DFT results

## ScPd7Ga2(100) surface (space group I4/mmm), 6.0 Å film
PET-OMAD-S (machine-learned potential) results
E_surf: 1.61 J m⁻²

## Au4CuGa(010) surface (space group Cmmm), 21.7 Å film
DFT-PBEsol results
E_surf: 0.94 J m⁻²

## CaMg3Zn(010) surface (space group P2_1/m), 8.5 Å film
vdW-DF-cx results
E_surf: 0.99 J m⁻²

## diuranium trinitride(10-11) surface (space group P-3m1), 8.3 Å film
SevenNet-l3i5 (machine-learned potential) results
E_surf: 1.48 J m⁻²

## Cd3SSeTe(10-10) surface (space group P6_3mc), 11.3 Å film
PET-OMAD-S (machine-learned potential) results
E_surf: 0.23 J m⁻²

## CdO (space group P63/m), (10-10) surface, 4.9 Å film
DFT-r2SCAN results
E_surf: 1.00 J m⁻²
experiment: CdO (Fm-3m): mean surface energy = 0.5 J/m² (rough surface enthalpy from heat of dissolution of powder, heat of solution calorimetry)

## Y2HfP3(100) surface (space group I4/mmm), 11.6 Å film
r²SCAN+SOC results
remark: doubtful: it includes the strain energy of another functional's geometry
E_surf: 1.51 J m⁻²

## Cs3Cl2Br(11-20) surface (space group P-3m1), 12.4 Å film
DFT (LDA) results
remark: doubtful: it includes the strain energy of another functional's geometry
E_surf: 0.24 J m⁻²